Calculations on HfNb2Cu (C2/m) (spin-orbit: if heavy) with derived from Eliashberg theory (on r2SCAN's linear response, with PBEsol's spin-orbit correction) yield a thermodynamic critical field μ₀H_c(T = 0 K) of 229 mT.